Simulation summary

Q: What does SevenNet-l3i5 (machine-learned potential) give for Mg3PdCo8 (P-4m2)?
A: The energy of formation is -0.04 eV per atom.

Task: estimate the PBE+U result for monoclinic AgCuCo2F6 (P21/m, #11).
Answer: energy of formation -1.85 eV per atom

Q: What does RPBE give for orthorhombic SnSi2O6 (C222, #21)?
A: The energy of formation is -1.96 eV per atom.

Task: estimate the GGA-PBE result for orthorhombic In3GaP3As (Pmm2, #25) (remark: doubtful: it includes the strain energy of another functional's geometry).
Answer: energy of formation -0.26 eV per atom